Calculated properties

Task: estimate the DFT (PBEsol) result for orthorhombic MoFeIr2B2 (Pmn2_1) (under biaxial strain of +2% in the (010) plane, other dimensions fixed).
Answer: theoretical bandgap 0.0 eV

Q: What does DFT (PBEsol) give for delafossite InAgO2 (remark: doubtful: the gap is so narrow that the bands may be inverted)?
A: The m_e* is 0.30 m_e.

Q: What does DFT (PBEsol) give for TaZrCu (I4mm)?
A: The minimum optical phonon frequency ω_min at the Γ point (imaginary modes negative) is 107.6 cm⁻¹.

Q: What does DFT (PBEsol) give for tetragonal GaAl2 (I4/mmm) (under 5 GPa)?
A: The a-axis lattice constant is 2.839 Å, the ρ is 4.415 g/cm3, the average distance from each atom to its closest neighbor is 2.775 Å, the longest Ga bond length in the first coordination shell is 2.839 Å and the relative volume variation is -5.811 %.